Cs3Li2ScCl2F6 (P-3m1) by QSGW with the vertex -> fundamental gap from vertex-corrected quasiparticle self-consistent GW 9.41 eV, minimum direct band gap from QSGW with vertex corrections 9.41 eV
Rh₃Sn₂Bi (P6/mmm, no. 191) by r2SCAN -> theoretical E_g 0.00 eV
PdSi₄O₉N₂ (P1̄, no. 2), (001) surface plane by r2SCAN+rVV10 (remark: may be polar) -> specific surface energy 1.55 J/m²
ThMo₆S₈ (R3̄, no. 148) by r2SCAN -> mean atomic volume 18.4 Å³/atom